First-principles data

r2SCAN+U run on trigonal Mg2O3V (P-3m1) finished: Λ50 (r2SCAN+U phonon BTE, 300 K) = 27.5 nm, Γ_4ph/Γ_total of heat-carrying phonons at room temperature (r2SCAN+U, BTE) = 7.1 %
r²SCAN run on monoclinic Pd5Te2 (C2/m) finished: smallest eigenvalue of the plasma frequency tensor = 3.09 eV, intermediate-to-maximum principal plasma frequency ratio = 0.94, plasmonic FOM (−Re ε/Im ε) at 800 nm = 0.49, reflectance R at λ = 800 nm = 64 %, reflectance difference between polarizations at 800 nm = 8 points
a fit to the RPA's screening (on r2SCAN's bands) run on monoclinic Mg2SSe2Zn (Cc) finished: screening parameter μ = 1.18 Å⁻¹
r²SCAN run on Zr3Ru (I-42m) finished: net magnetization = 0.0 μ_B/atom
r2SCAN+rVV10 run on Ga2SeS (P3m1), (11-20) surface finished: surface energy = 0.4 J m-2
HSE run on Ba8Ga8O19 (C2/m) finished: calculated band gap = 2.5 eV
GGA-PBEsol run on tetragonal N5Ta4 (I4/m) finished: volume per atom = 11 Å³ per atom
r²SCAN run on YRu4Sn6 (I-42m) finished: net magnetization = 0.0 μ_B/atom
r²SCAN run on trigonal Pt2Rh7 (P-31m) finished: intermediate-to-maximum principal plasma frequency ratio = 1, solar-weighted absorptance of a planar surface = 16 %, visible light transmittance of a film 10 nm thick = 11 %, plasmonic FOM (−Re ε/Im ε) at 633 nm = 1.15, reflectance R at λ = 633 nm = 82 %, reflectance difference between polarizations at 633 nm = 0 points
r²SCAN run on monoclinic Gd2O5Zr (C2/c) finished: B0 = 156 GPa
r2SCAN+rVV10 run on monoclinic Bi4SSe5 (C2/m) finished: ρ = 7.06 g/cm³, energy relative to the most stable decomposition products = 87 meV atom⁻¹, cohesion energy = 3.03 eV/atom
r²SCAN run on trigonal HfNTa (P3m1) finished: shear modulus G = 137 GPa, Young's modulus E = 346 GPa